derived from a search for surface states (r2SCAN) run on Al4Ge3O12 (No. 15) (remark: may differ on a face or cut of like energy) finished: bulk bandgap retention at the surface with a semilocal functional = 96 %